Calculations on the reaction [TiO(H$_2$O)$_5$]²⁺ ⇌ [Ti(OH)$_3$(H$_2$O)$_3$]⁺ + H⁺ in aqueous solution with ωB97M-V/SMD//B3LYP-D4 with 12 explicit outer waters plus a DLPNO-CCSD(T) correction found without them (remark: the same calculation in ωB97M-V/SMD missed its lab check; the method's mean absolute error on like measurements is 1.9 log units) yield a pKa (25 °C) of 8.9.
Calculations on B-site La (LaB) in boron nitride in F$\bar{4}$3m (with 1 × 10²⁰ cm⁻³ of charge-neutral defects) with PBEsol (partly with r²SCAN force constants) + T-matrix and Boltzmann transport (remark: the same calculation in r2SCAN missed its lab check; from a small supercell, whose images affect the defect strongly) yield a mean phonon-defect scattering rate τ⁻¹ at 3 THz from the force-constant perturbation V$_K$ alone of 0.79 ns⁻¹, a mean phonon-defect scattering rate τ⁻¹ at 4 THz from the force-constant perturbation V$_K$ alone of 2.7 ns⁻¹, a mean phonon-defect scattering rate τ⁻¹ at 6 THz from the force-constant perturbation V$_K$ alone of 19 ns⁻¹, a mean phonon-defect scattering rate τ⁻¹ at 8 THz from the force-constant perturbation V$_K$ alone of 97 ns⁻¹, a mean phonon-defect scattering rate τ⁻¹ at 12 THz from the force-constant perturbation V$_K$ alone of 260 ns⁻¹ and a mean phonon-defect scattering rate τ⁻¹ at 16 THz from the force-constant perturbation V$_K$ alone of 150 ns⁻¹.
Calculations on a surface O atom (bonded to H and Si, and to Sc of the adsorbate; 0.2 Å above the adsorbate-free surface's top heavy atom) beside intact adsorbed ScCp3 on α-cristobalite SiO$_2$(101) with 4.9 Q³ silanols/nm² (adsorbed at a surface density of 0.61 × 10¹⁴ per cm²) with PBEsol ΔSCF on r²SCAN+rVV10 geometries (remark: its lab check passed, but had no case like this; partly dissociated, with a bond stretched by over 18%) yield an O 1s core-level binding energy (CLBE, from the surface's pre-adsorption vacuum level, aligned to one measured peak) of 538.83 eV and an O 1s core-level shift with respect to the substrate line of 0.89 eV.
Calculations on gaseous BH2(OMe)⁺ (doublet, cation of: methoxyborane) with ωB97X-D3(BJ) yield a Hirshfeld atomic charge of B of 0.39 e, a q$_{Hirshfeld}$ of each terminal H on the central B of 0.10 e, a methoxy group Hirshfeld charge q(OMe) of 0.41 e, a Hirshfeld atomic spin population of boron of 0.13, a Hirshfeld spin population on each terminal H atom bonded to the central B of 0.19 and a Hirshfeld spin population on the methoxy ligand of 0.48.
Calculations on a Ti monovacancy (VTi) in TiAl$_2$ in Cmmm (in the setting with a < b) with PBEsol + dilute-defect thermodynamics (remark: not checked against measurements) yield an effective defect formation energy in the stoichiometric compound at low temperature of 1.39 eV.
Calculations on a top Cu atom (originally bonded to 4 Cl) carrying 1 DME (DME = 1,2-dimethoxyethane) on CuCl2(001) (1.67 nm² cell) with r²SCAN+rVV10 (remark: a lower magnetic state may exist; a state may be metastable) yield a Bader partial charge on the copper atom of 1.07 e, a Q$_{Bader}$(ligands, total) of 0.10 e, an outward movement of the Cu atom of 1.46 angstrom, a shortest bond distance from the Cu atom to the surface of 2.25 angstrom and a N$_b$(Cu–surface), remaining of 4.
Calculations on the Si–Ti complex (SiN–TiSi) in beta-silicon nitride (charge +3, Cs symmetry, local vibrational mode: the 2nd highest of 4, mostly of atoms other than the defect's Si, in a phonon gap) with PBEsol at r²SCAN's lattice (remark: its lab check passed, but had no case like this) yield a harmonic frequency ω of 818 1/cm.
Calculations on the aqueous cleavage of the Ge-O bond of GeH2(SiH3)-OH (a cluster model of SiGe) by HF (3 further explicit waters, etchant at 1 mol/L, associative path) with ωB97M-V/SMD//B3LYP-D4 (remark: this method missed its lab check; no saddle was found, so a constrained structure stands in for it) yield a ΔG‡(TS2) with respect to the separated reactants for Ge–O bond scission at 25 °C of 12.8 kJ mol⁻¹.
With rev-vdW-DF2, we obtain for cyclo[C(C(C)(CH))CHCHC(CH$_2$)CHCH]/Ru(0001) adsorption system (remark: this method missed its lab check) a ΔE$_{form}$ (ref. CH$_4$(g) and H$_2$(g)) of 8.50 eV.
With r²SCAN+rVV10, we obtain for the reaction Si-H* + aniline → Si-NHPh* + H2 on Si(110), with one H on each top Si atom (1.25 nm² cell) (remark: this method missed its lab check on barriers) an activation energy from the adsorbed state of 2.25 eV and a ΔE$_{TS}$ (vs. separated reactants) of 1.76 eV.
With ωB97X-D3(BJ), we obtain for gaseous MoCp2Cl⁺ (singlet, cation of: chlorobis(cyclopentadienyl)molybdenum) (remark: a ground state's spin is unsure) a Hirshfeld atomic charge of Mo of 0.55 e, a Hirshfeld partial charge on each cyclopentadienyl group of 0.30 e and a Hirshfeld atomic charge of Cl of -0.14 e.
With LAK on r²SCAN geometries, we obtain for an O atom (bonded to 3 Ga; 3.94 Å from the defect) at an O vacancy holding two H (charge +2; as one H on metal and a hydroxyl; the missing O was bonded to 3 Ga; nearest metals Ga at 1.8 Å, Ga at 1.9 Å, Ga at 2.4 Å, Ga at 3.1 Å and Ga at 3.5 Å) in Ga$_2$O$_3$ (amorphous) (remark: such values missed their lab check; a learned potential made the glass) a ¹⁷O quadrupole coupling constant (C_Q) of 5.66 MHz.
Calculations on a Zn atom (bonded to 4 O; 3.78 Å from the defect) at an O vacancy holding two H (charge 0; as two H on metals; the missing O was bonded to 1 In, 2 Ga and 1 Zn; nearest metals Zn at 1.9 Å, Ga at 2.0 Å, In at 2.2 Å, Ga at 3.0 Å and Ga at 3.2 Å) in amorphous In-Ga-Zn-O (In:Ga:Zn = 1:2:1) with DFT-r2SCAN (remark: not checked against measurements; a learned potential made the glass; includes a lasting rearrangement of the glass; with the core hole its sign may differ) yield an initial-state zinc 1s core-electron binding energy minus its mean value in the film without defects of -0.09 eV and an initial-state Zn 1s core-level shift (CLS) from the same atom's binding energy in the pristine structure of -0.10 eV.
With optB88-vdW//rev-vdW-DF2, we obtain for CH3CH2CH2CH3 adsorbed on Mo(110) (remark: the same calculation in rev-vdW-DF2 missed its lab check on binding energies) a harmonic free energy of adsorption at 10 Pa and 200 °C of 0.54 eV, a harmonic free energy of adsorption at 10 Pa and 300 °C of 0.77 eV and a harmonic free energy of adsorption at 10 Pa and 400 °C of 1.00 eV.
With PBE0-D3(BJ)//ωB97X-D3(BJ), we obtain for gaseous Mo(PMe3) (name: (trimethylphosphine)molybdenum) (remark: not checked against measurements) an anion vertical electron detachment energy (VEDE) of 0.06 eV.
With ωB97M-V//ωB97X-D3(BJ), we obtain for the gas-phase dissociative electron attachment e⁻ + RuCpEt(CO)2 → RuCp(CO)2⁻ + C2H5 (remark: not checked against measurements) a thermochemical reaction threshold ΔE(0 K) of 0.48 eV.